Calculated properties

At the r²SCAN with half a core hole level, an O atom (neighbours Ga at 1.93 Å (which has 4 O), In at 2.20 Å (5 O), In at 2.37 Å (5 O), In at 2.42 Å (6 O); 3.18 Å from the defect) at an O vacancy (charge 0; the missing O was bonded to 2 In and 2 Ga; nearest metals Ga at 1.7 Å, In at 2.3 Å, Ga at 2.4 Å, In at 2.5 Å and Ga at 3.5 Å) in amorphous ternary oxide containing indium and gallium in a mole ratio of 3 to 1 (1 eV smearing, energy calibration from the experimental ZnO peak position) (remark: not checked against measurements; a learned potential made the glass; the structure isn't a minimum in HSE06; it may ionize in a larger cell) shows an O K-edge σ$_{abs}$ at peak 1 of 2 of 1.60 Mb and a σ$_{abs}$ at O K-edge peak 2 of 2 of 0.93 Mb.

According to optB88-vdW//rev-vdW-DF2, Hf(CH3O)(MeCp)2(NH3) adsorbed on Hf/N-terminated HfN(100) (remark: the same calculation in rev-vdW-DF2 missed its lab check) has a formation energy (reference states: Hf(s), CH$_4$(g), H$_2$O(g), NH$_3$(g), H$_2$(g)) of 8.05 eV.

According to HSE06, C_i near the interface of nitrided SiO$_2$ with polar-face 4H-SiC (0.6 Å into the amorphous SiO2 from interface 2, the C face, (000-1), of 4H-SiC against nitrided SiO2, bonded to 2 C at charge +2, bonded to 1 C + 3 Si at charge -2) (remark: one site in one model; one charge is only metastable; includes a wider rearrangement of the stack; its depth differs with its charge; this method missed its lab check) has a trap energy E$_T$ − E$_V$ for the -1/-2 transition, with E$_V$ of 4H-SiC of 4.45 eV, a (-1/-2) level below E$_C$ of 4H-SiC of -1.31 eV, an ε(-1/-2) − E$_{VBM}$, a-SiO$_2$ of 6.73 eV and a CTL (-1/-2) depth below the a-SiO$_2$ CBM of 0.75 eV.

At the r²SCAN ΔSCF on r²SCAN+rVV10 geometries level, a C atom (in C8H26N4Sn; bonded to 3 H and N; one of 8 alike) of reacted Sn(NMe2)4 (turned into C8H26N4Sn (with H2 from the slab, on Ge)) on (OH + H)/Si$_{0.5}$Ge$_{0.5}$(100) (Si–OH and Ge–H on each dimer, alternate sides of the row) (surface coverage 0.82 nm⁻²) (remark: its lab check passed, but had no case like this; one random arrangement of the alloy; other products may be lower) shows a binding energy E$_b$ of the carbon 1s level with respect to the vacuum level of the surface without adsorbates (calibrated to one measured line) of 290.10 eV.

According to HSE06, gallium on the phosphorus site in cubic indium monophosphide (F-43m) (charge 0, spin 1, about C3v symmetry, nucleus: In with 4 P at 2.56 Å, 4.92 Å from the atom with the most spin, mean of 3 alike) (remark: the ground state is unsure; the isotropic part lacks core polarization) has a principal ¹¹⁵In hyperfine coupling constant of smallest magnitude of -11.8 MHz, a principal ¹¹⁵In hyperfine coupling constant of intermediate magnitude of -12.4 MHz and a largest-magnitude principal value of the ¹¹⁵In hyperfine tensor of -13.4 MHz.

According to TASK on r²SCAN geometries, InAlP$_2$ (space group P-4m2) in which Be replaces 6.25% of the In atoms (6.8×10²⁰ cm⁻³) (chemically ordered alloy, periodic neutral impurities, r2SCAN lattice of the undoped host, spin-orbit coupling neglected) (remark: the same calculation in HSE06 missed its lab check) has a hole Drude effective mass of 0.653 mₑ and an intraband plasma frequency of 1.20 eV.

According to RPBE on r²SCAN geometries, palladium on the aluminum site in Ru$_2$Al$_3$ (I4/mmm) (most favorable crystallographically distinct site, rich conditions limited only by the pure elements or spontaneous vacancies, no other intermetallics or compounds included) (remark: not checked against measurements) has a heat of solution of bulk palladium at the Ru-rich limit of 0.41 eV and a heat of solution of bulk palladium at the Al-rich limit of 1.53 eV.

According to LAK ΔSCF on r²SCAN geometries, a Ga atom (with a share of the trapped electrons; neighbours O at 1.88, 1.91 and 1.92 Å; nearest metal Ga at 2.54 Å; 1.66 Å from the defect) at an O vacancy (charge 0; the missing O was bonded to 2 Ga and 1 Zn; nearest metals Ga at 1.5 Å, Ga at 1.7 Å, Zn at 2.5 Å, Ga at 3.5 Å and Ga at 3.8 Å) in amorphous Ga-Zn oxide (Ga:Zn = 1:1) (remark: not checked against measurements; a learned potential made the glass) has a ΔE$_B$(Ga 2p) with respect to the pristine-film Ga average of 0.01 eV.

According to r2SCAN, rutile GeO$_2$:Ti (P42/mnm) with Ti_Ge on 6.25% of Ge sites, 2.2×10²¹ cm⁻³ (periodic neutral impurities, r2SCAN lattice of the undoped host, spin-orbit coupling neglected) (remark: not checked against measurements) has a theoretical mean energy of the Ti d level in the gap (above the valence band edge) of 2.71 eV, a theoretical bottom of the Ti d level in the gap (above the valence band edge) of 2.63 eV, a theoretical top of the Ti d level in the gap (above the valence band edge) of 2.77 eV, a filling of the Ti d level in the gap of 0.0 % and a share on Ti of the Ti d level in the gap of 85 %.

At the PBEsol level, the Σ7 (321)[-111] symmetric tilt grain boundary in bcc Mo (loaded normal to the GB at 0 K, lateral dimensions fixed, 30-site bicrystal, minimum width 2.7 Å, GB spacing 13 Å, 450 eV cutoff, strain relative to the clean bicrystal length, tension positive) (remark: not fully relaxed) shows a normal stress σ at a strain of 18% of 15.4 GPa.

At the binary-encounter-Bethe (BEB) theory on Hartree-Fock orbitals with an ωB97M-V threshold level, gaseous [AlMe2Cl]2 (name: chlorodimethylaluminium dimer) (remark: this method missed its lab check) shows a maximum total EI cross section of 22.9 Å².

According to HSE06, a defect pair of silicon on the arsenic site and an arsenic vacancy defect in zinc-blende gallium monoarsenide (F-43m) (ground-state configuration in each charge state) has a relaxation volume of the defect with charge 0 of -9.1 Å^3, a lower bound over defect orientations of the formation energy change per unit tensile biaxial strain in the (001) plane, defect charge 0 of 15 meV/%, a biaxial strain coefficient of the defect formation energy ((001) plane, tensile positive), highest value over all orientations, charge state 0 of 93 meV/%, a strain sensitivity of the defect formation energy under [110] uniaxial tensile stress, signed minimum over orientations (q = 0) of -10 meV/% and a highest slope of formation energy vs. tensile strain among defect orientations, uniaxial stress along [110], charge 0 of 101 meV/%.

At the rev-vdW-DF2 level, SiH$_3$N(C(CH$_3$)(NCH(CH$_3$)$_2$))(CH(CH$_3$)$_2$) in the adsorbed state on (111)-oriented copper (remark: a lower, chelated state may have been missed) shows a minimum adsorbate–surface N–Cu distance of 2.09 Å, a minimum adsorbate–surface Si–Cu distance of 2.34 Å, a minimum adsorbate–surface H–Cu distance of 1.65 Å, a length of the longest C-C bond within the adsorbed species of 1.53 Å, a largest C-N bond length inside the adsorbate of 1.51 Å and an internal N-Si bond length of the adsorbate of 1.81 Å.

According to r²SCAN+rVV10//rev-vdW-DF2, the surface reaction SiH$_2$Cl$_2$_ad → SiHCl$_2$_ad + H_ad on Si-terminated Mo$_3$Si(110) in the presence of 8.9 coadsorbed Cl per nm² (surface cell area 1.35 nm²) (remark: the same calculation in rev-vdW-DF2 missed its lab check on clean surfaces' barriers; the layer rearranges into a higher form than its reference, and a lower one may exist; the barrier may be too low, as DFT didn't follow the whole path) has an activation barrier for the back reaction starting from separately adsorbed products of 1.23 eV.

At the r2SCAN level, a Zn atom (with a share of the trapped electrons; neighbours O at 1.90, 2.08 and 2.35 Å; nearest metal Ga at 2.42 Å; 2.07 Å from the defect) at an O vacancy holding one H (charge -1; as H on metal; the missing O was bonded to 1 In, 1 Ga and 2 Zn; nearest metals Ga at 2.0 Å, Zn at 2.1 Å, Zn at 2.1 Å, In at 2.5 Å and Ga at 3.3 Å) in amorphous phase of In-Ga-Zn-O with 3:1:2 cation stoichiometry (remark: not checked against measurements; a learned potential made the glass; it may ionize in a larger cell; metals trap two of the electrons, and in HSE06 such forms are almost never as stable as charge +1; without the cell's charged background, about 0.2 eV higher per unit of positive charge; with the core hole its sign may differ) shows an initial-state Zn 1s core-level binding energy shift relative to the Zn average in the defect-free film of 0.72 eV and an initial-state Zn 1s core-level binding energy shift relative to the same atom in the defect-free structure of 0.56 eV.

At the r2SCAN level, diffusion of the pair of substitutional Sb and a vacancy on Si sites along the coincidence interface of tetragonal MoSi2(110) with N-terminated TiN(111) (4:9 lattice match, 0.1° rotation, strains of 0.9% and 0.6% in TiN) (remark: this method missed its lab check; an idealized interface) shows a defect segregation energy, E$_{seg}$, from the MoSi$_2$ bulk to the boundary (negative for attraction) of -1.83 eV.

According to r2SCAN, palladium on the zinc site in wurtzite zinc monoxide (P6$_3$mc) (ground-state configuration in each charge state) (remark: not checked against measurements) has a relaxation volume of the defect with charge 0 of 5.0 Å^3, a formation energy sensitivity to equibiaxial tensile strain in the (001) plane for the defect with charge 0, ∂E$_{form}$/∂ε of -85 meV/%, a strain sensitivity of the defect formation energy under [100] uniaxial tensile stress, signed minimum over orientations (q = 0) of -56 meV/% and a highest slope of formation energy vs. tensile strain among defect orientations, uniaxial stress along [100], charge 0 of -5 meV/%.

At the r2SCAN level, a Ga atom (bonded to 5 O; 3.28 Å from the defect) at an O vacancy with one H 3.5 Å away (charge -1; as H on metal; the missing O was bonded to 3 In and 1 Zn; the metals nearest to the vacant site are Zn at 1.5 Å, Zn at 1.7 Å, Zn at 1.8 Å, Zn at 2.4 Å and Zn at 3.2 Å) in amorphous InGaZnO$_4$ (remark: such values missed their lab check; a learned potential made the glass; metals trap two of the electrons, and in HSE06 such forms are almost never as stable as charge +1; includes a lasting rearrangement of the glass) shows a ⁷¹Ga quadrupolar coupling constant C_Q of -19.2 MHz and an asymmetry parameter η of the electric field gradient tensor of 0.14.

At the r²SCAN+rVV10 level, the reaction Sn-O + H2 → Sn-H + H-O of one molecule with one Sn-O bond in a-ZnSnO$_3$ (single reaction site chosen for low E$_{product}$, 1.96 Å bond, first shell of attacked Sn: 5 O, of leaving O: 1 Sn and 2 Zn, θ at O = 110° and 112° relative to the bond) (remark: barely checked against measurements; a learned potential made the glass; other bonds change too; probably about 0.2 eV too low, to judge by coupled cluster on molecules; the search is unsure in glasses with a metal; reducing the cations instead may be far more favourable; the attacked bond doesn't fully break) shows a relative TS energy ΔE$_{TS}$ (w.r.t. the gas-phase reactant and guest-free glass) of 1.53 eV and a ΔE‡ relative to the molecule's lowest minimum beside the bond of 0.93 eV.

At the ωB97M-V//r²SCAN+rVV10 level, the ligand transfer F* + BCl3 → Cl* + BFCl2, which hands Cl to the added Zn atom (originally bonded to 5 F) on ZnF$_2$(110) with an extra ZnF$_2$ formula unit (1.65 nm² surface cell) (remark: r2SCAN+rVV10 missed its lab check on barriers) shows an E$_a$ from the adsorbed state of 0.15 eV, a transition-state energy vs. reactants at infinite separation of -1.37 eV and a reverse barrier height referenced to the adsorbed products of 0.10 eV.

At the HSE06-D3(BJ) on r²SCAN+rVV10 geometries level, a bilayer of PtSSe (Se-Pt-S from the bottom) on PtSe2 in AbC AbC stacking (sites lettered from the bottom, anions in capitals, strained to a common lattice) (remark: not checked against measurements) shows an electrostatic potential of the top vacuum region relative to the bottom one of -746.3 mV.

According to HSE06, Te on P's site in InAlP2 (P-4m2) (remark: a further charge may be stable; this method missed its lab check) has a maximum stable charge state, q$_{max}$ of 1 e and a lowest stable net charge of 0.00 e.

At the r²SCAN+rVV10 level, the ligand transfer F* + BCl3 → Cl* + BFCl2, which hands Cl to a top Ga atom (originally bonded to 3 F and 2 O) on fluorinated beta-Ga$_2$O$_3$(010), 11.6 F/nm² (1.37 nm² surface cell) (remark: the surface is metastable, as it has a lower form) shows a zero-point energy correction to the pre-reaction adsorption energy of 0.04 eV.

At the DD-r²SCAN level, F on C's site next to Ga on Si's site in 4H-SiC (P63mc) (in its lowest form at each charge) (remark: not checked against measurements) shows an E(2+/0) - E$_{VBM}$ of 1.72 eV, a pressure coefficient of the energy separation from the VBM up to the (+2/0) level of 4 meV/GPa and a shift per unit pressure of the (+2/0) trap depth measured from the conduction band edge, E$_C$ − E$_T$ of -1 meV/GPa.

At the PBEsol level, an Cu atom replacing Si at the coincident-lattice interface between tetragonal WSi$_2$(110) and the Si-terminated (111) face of 3C-SiC (solute coverage 1 atom per 0.71 nm², 4:9 coincidence cell, 0.2° rotation, SiC strained -1.7% and -2.5%) (remark: not checked against measurements; an idealized interface, with no sites tried inside the SiC) shows a segregation energy at the most stable site, relative to a substitutional site in bulk WSi$_2$ (negative = favorable segregation) of 0.17 eV.

According to HSE06 on r²SCAN+rVV10 geometries, monoclinic HfO$_2$, space group P21/c, doped with gadolinium (6.25% of cation sites) and containing 1.56% compensating oxygen vacancies (Hf$_{30}$Gd$_2$O$_{63}$ SQS supercell, one configuration, matched to the polar phase's (111) plane at +3% biaxial strain, own lowest-energy orientation) (remark: not checked against measurements) has a relative energy with respect to the ferroelectric Pca2_1 film of -30.2 meV per formula unit.

According to optB88-vdW//rev-vdW-DF2, dissociation of adsorbed WO$_2$Cl$_2$ into WOCl$_2$* and O* on Si-terminated WSi$_2$(112) (tetragonal phase) bearing 4.8 CH$_3$ per nm² (surface cell area 1.24 nm²) (remark: the same calculation in rev-vdW-DF2 missed its lab check on clean surfaces' barriers; the saddle has no imaginary mode on a rigid slab; the surface itself rearranges; the layer rearranges into a higher form than its reference, and a lower one may exist) has an E$_a$,app (from the gas-phase reactant) of -1.15 eV and a transition-state destabilisation relative to the clean surface, both energies referenced to the gas (positive = less stable) of 0.80 eV.

At the PW6B95-D3(BJ)//ωB97X-D3(BJ) level, the gas-phase abstraction Ru(cod)(CO)3 + O → Ru(cyclo[CH2CH2CHCHCH2CHCHCH])(CO)3 + OH (cod: 1,5-cyclooctadiene) (remark: the same calculation in ωB97M-V missed its lab check on transition metals' reaction enthalpies) shows an enthalpy change from reactants to products at 298 K of -83.3 kJ mol⁻¹.

At the HSE06 level, a near-interface Ga vacancy, Si$_3$N$_4$ on the polar faces of Al$_{0.25}$Ga$_{0.75}$N (IF 1, metal-face (0001) Al$_{0.25}$Ga$_{0.75}$N against Si$_3$N$_4$, depth 0.7 Å in Al$_{0.25}$Ga$_{0.75}$N, NN: 4 N) (remark: one site in one model; includes a wider rearrangement of the stack; not converged with the cell's size; this method missed its lab check) shows an E$_t$ − E$_v$ (+4/+3), Al$_{0.25}$Ga$_{0.75}$N of 0.08 eV, a trap depth below the Al$_{0.25}$Ga$_{0.75}$N conduction band edge, +4/+3 transition of 3.65 eV, an ε(+4/+3) − E$_{VBM}$, a-Si$_3$N$_4$ of -0.67 eV, a CTL (+4/+3) depth below the a-Si$_3$N$_4$ CBM of 5.11 eV, an E$_t$ − E$_v$ (+3/+1), Al$_{0.25}$Ga$_{0.75}$N of 0.92 eV and a trap depth below the Al$_{0.25}$Ga$_{0.75}$N conduction band edge, +3/+1 transition of 2.80 eV.

At the r²SCAN ΔSCF on r²SCAN+rVV10 geometries level, an N atom (in C9H16HfN2; bonded to 2 C and Hf, and to Hf of the surface; N-C 1.48 Å, N-Hf 2.23 Å, N-surface Hf 2.44 Å) of the adsorbed product of the step O-Hf(C5H5)(NMe2)2* + O → O-Hf(C5H5)(NMe2)(NMeCH2)* + OH (earlier: HfCp(NMe2)3 binds at O-H and loses NMe2 as HNMe2) on hydroxylated monoclinic HfO$_2$(-111) surface (2.3 terminal OH/nm², 2.3 bridging OH/nm²) (surface coverage 0.76 nm⁻²) (remark: its lab check passed, but had no case like this; the product may have lower forms) shows a binding energy E$_b$ of the nitrogen 1s level with respect to the vacuum level of the surface without adsorbates (calibrated to one measured line) of 403.12 eV.

According to HISS, Fe on Hf's site in HfZrO4 (Pc) (net spin 5 μB at charge +1 and 6 μB at charge 0) (remark: the same atoms are lower as another defect; the spin is unsure; the host also self-traps holes; such values missed their lab check) has a vertical photoionization energy for hole emission from charge state +1 of 2.27 eV.

At the r²SCAN+rVV10//rev-vdW-DF2 level, HCO on O/Ru(0001) at an O precoverage of 9.8 atoms/nm² (surface cell area 1.02 nm²) (remark: the same calculation in rev-vdW-DF2 missed its lab check on clean surfaces; an adsorbed state may be short-lived) shows a ΔE$_{ads}$ relative to the clean surface (positive = weaker adsorption) of 0.47 eV.